Simulation summary

Q: What does DFT (LDA) give for ScAlN2 in P3m1 (remark: doubtful: it includes the strain energy of another functional's geometry)?
A: The ΔH_f is -1.75 eV atom⁻¹.